Computed values

Within HSE06 hybrid DFT, the (101̄1) surface of rhombohedral AgCu₈ in R3̄, no. 148 (slab thickness = 11.3 Å) is found to have a DOS within ~0.2 eV of EF of 0.230 states/eV per atom.